DFT results

Compound & Symmetry & Method & Shear modulus G [GPa] & Young modulus [GPa] & expt. \\
\hline
Pd$_{8}$InSb$_{2}$ & C2/m, monoclinic & DFT (r2SCAN) & 34 & 93 & - \\
CsBaI3 & Pnma & r2SCAN+rVV10 & 6 & 16 & - \\
Sc$_{3}$Pd$_{2}$Hg$_{3}$ & P$\bar{6}$2m, hexagonal & DFT (r2SCAN) & 32 & 87 & - \\
Zr$_{6}$NiSn$_{2}$ & P$\bar{6}$2m, hexagonal & DFT (r2SCAN) & 58 & 149 & - \\
Ti8Si & I4/mmm & DFT (r2SCAN) & 50 & 133 & - \\
FeCoNi3 & P4/mmm & DFT (r2SCAN) & 102 & 263 & - \\
ZnBeS$_{2}$ & R3m, rhombohedral & DFT (r2SCAN) & 47 & 119 & - \\
KV$_{3}$O$_{8}$ & P2$_{1}$/m, monoclinic & r2SCAN+rVV10 & 22 & 55 & - \\
Zr$_{3}$FeSi$_{3}$ & C2/m, monoclinic & DFT (r2SCAN) & 95 & 235 & - \\
PrYAl$_{6}$ & P$\bar{6}$m2, hexagonal & DFT (r2SCAN) & 45 & 112 & - \\
YSc$_{2}$N$_{3}$ & C2/m, monoclinic & DFT (r2SCAN) & 147 & 352 & - \\
cubic Laves phase ZrW$_{2}$ & - & DFT-PBEsol & 89 & 236 & - \\
GeSe3 & P21/m & r2SCAN+rVV10 & 10 & 27 & Ge0.25Se0.75 (alloy, amorphous): Young's modulus = 17.17 GPa; GeSe3 (amorphous): shear modulus = 8.61 GPa (derived from Young's modulus and Poisson's ratio) \\
Hf2NbMn8Al & P3m1 & DFT (r2SCAN) & 84 & 194 & - \\
YSc$_{2}$Mg$_{2}$ & Cmcm, orthorhombic & DFT (r2SCAN) & 21 & 55 & - \\
NaMg(SO$_{4}$)F & C2/c, monoclinic & DFT (r2SCAN) & 40 & 99 & - \\
VMoO$_{3}$ & R3c, rhombohedral & DFT (r2SCAN) & 82 & 217 & - \\
Hf$_{4}$Co$_{7}$Ge$_{6}$ & Im$\bar{3}$m, cubic & DFT (r2SCAN) & 111 & 274 & - \\
Cr$_{7}$(PO$_{4}$)$_{6}$ & P$\bar{1}$, triclinic & r2SCAN+U & 69 & 178 & - \\
Ti4Zn3Al & Pmmm & r2SCAN+rVV10 & 69 & 174 & - \\
Pd$_{6}$Ag$_{3}$Ge & P2$_{1}$/m, monoclinic & DFT (r2SCAN) & 38 & 104 & - \\
Sr2YO3 & Immm & DFT (r2SCAN) & 71 & 176 & - \\
Sc$_{2}$TeSe$_{2}$ & Immm, orthorhombic & r2SCAN+rVV10 & 32 & 79 & - \\
Ba2CdTeO6 & Fm-3m & r2SCAN+rVV10 & 67 & 171 & - \\